[BEEF-vdW] VPd2Cu (Fmmm), Mn substituting for V, 1 in 8 (remark: doubtful: it includes the strain energy of another functional's geometry): substitution energy = -0.2 eV
[AM05] rhombohedral CsIF6 (cesium hexafluoroiodate(V)) (R-3), (11-20) facet, 16.2 Å slab (remark: doubtful: it includes the strain energy of another functional's geometry): specific surface energy = 0.3 J/m2
[PET-OMat-S (machine-learned potential)] tetragonal Ni4Al(001) (I4/m), 7.1 Å slab: specific surface energy = 2.3 J/m2
[DFT-LDA] Sc4BiTe3 (I4/mmm), Pb substituting for Bi, 1 in 4 (remark: doubtful: it includes the strain energy of another functional's geometry): substitution energy = 0.3 eV
[GGA-PBEsol] tetragonal ScAg2Zn(110) (P4mm), 11.7 Å slab: work function Φ = 4.1 eV
[r2SCAN+D3(BJ)] monoclinic In5Ga3Se8 (Pm), S_{Se} (site 8 of 8), 6.25% S substitution (remark: doubtful: differences from other cells or methods may come from unequal k-meshes, smearings or other settings): cell parameter a = 6.775 Å, cell length b = 3.905 Å, c-axis length = 16.59 Å, change in cell volume per atom = -0.656 %
[HISS] monoclinic Ta4W4Mo3(110) (C2/m), 8.9 Å slab: calculated E_g = 0.0 eV
[r2SCAN+SOC] orthorhombic CdHgZn2Te4 (Pmm2), Mg_{Zn}, 1 out of 8 (remark: doubtful: it includes the strain energy of another functional's geometry): substitution energy = -1.0 eV